{"formula": "RhTi₅S₁₀", "sg": "P-1", "xc": "r²SCAN", "elastic constant (C44) [GPa]": 47.9, "elastic constant (C55) [GPa]": 55.9, "elastic constant (C66) [GPa]": 46.6, "elastic constant (C14) [GPa]": 2.4, "elastic constant (C15) [GPa]": -3.5, "elastic constant (C16) [GPa]": 4.0}
{"formula": "AsO₂", "sg": "P-1", "xc": "r2SCAN+rVV10", "elastic constant (C44) [GPa]": 32.2, "elastic constant (C55) [GPa]": 33.4, "elastic constant (C66) [GPa]": 21.3, "elastic constant (C14) [GPa]": -2.0, "elastic constant (C15) [GPa]": 4.4, "elastic constant (C16) [GPa]": -1.4}
{"formula": "TiNbSbO₆", "sg": "P-1", "xc": "r²SCAN", "elastic constant (C45) [GPa]": 0.2, "elastic constant (C46) [GPa]": -0.4, "elastic constant (C56) [GPa]": 3.0}
{"formula": "Sc₃Pd₄Cu", "sg": "R-3m", "xc": "r²SCAN", "remark": "elastically unstable", "elastic constant (C11) [GPa]": 179, "elastic constant (C12) [GPa]": 113, "elastic constant (C13) [GPa]": 90.3, "elastic constant (C33) [GPa]": 196, "elastic constant (C44) [GPa]": -5.9, "elastic constant (C14) [GPa]": -10.5}
{"formula": "Ti2IrPdGa2", "sg": "P-6m2", "xc": "r²SCAN", "elastic constant (C11) [GPa]": 311, "elastic constant (C12) [GPa]": 161, "elastic constant (C13) [GPa]": 105, "elastic constant (C33) [GPa]": 164, "elastic constant (C44) [GPa]": 27.5}
{"formula": "L12 Cu₃Zn", "xc": "r²SCAN", "elastic constant (C11) [GPa]": 179, "elastic constant (C12) [GPa]": 134, "elastic constant (C44) [GPa]": 85.4}
{"formula": "wolframite InTaO₄", "xc": "r²SCAN", "elastic constant (C11) [GPa]": 274, "elastic constant (C12) [GPa]": 158, "elastic constant (C13) [GPa]": 157, "elastic constant (C22) [GPa]": 265, "elastic constant (C23) [GPa]": 118, "elastic constant (C33) [GPa]": 314}
{"formula": "Y2Rh3Ir2B4", "sg": "Fmmm", "xc": "r²SCAN", "elastic constant (C44) [GPa]": 84.1, "elastic constant (C55) [GPa]": 98.3, "elastic constant (C66) [GPa]": 95.2}